DFT results

4H-SiC in P6$_{3}$mc, vanadium atom occupying a silicon lattice site complexed with a magnesium atom occupying a silicon lattice site, 4H polytype, charge -2, spin 1/2, on the quasi-cubic site of Si and the quasi-cubic site of Si, about C1 symmetry, nucleus: Si with 4 C at 1.86 to 1.89 Å, 3.07 Å from the atom with the most spin, mean of 2 alike by PBEsol on HSE06 geometries → atomic spin population (Voronoi partitioning) 0.012 electrons